Computed values

orthorhombic AgPSe [Pnma], (211) face by r2SCAN meta-GGA -> work function 5.28 eV
trigonal TiNbIr2B5 [P-3m1], (0001) face by r2SCAN meta-GGA -> work function 4.71 eV
Y5GaSiS3 [Cm], (010) surface by r2SCAN meta-GGA -> work function 3.43 eV
rhombohedral Ti7WRu6 [R-3], (07-72) face by r2SCAN meta-GGA -> work function 3.84 eV
cubic Ni7Pt [Fm-3m], (110) face by r2SCAN meta-GGA -> work function 4.58 eV
cubic RhAl2 [Fm-3m], (111) face by r2SCAN meta-GGA -> work function 4.23 eV
hexagonal HoAl3 [P63/mmc], (10-10) face by r2SCAN meta-GGA -> work function 3.39 eV
BaSn3 [P63/mmc], (0001) surface by r2SCAN+rVV10 -> work function 3.57 eV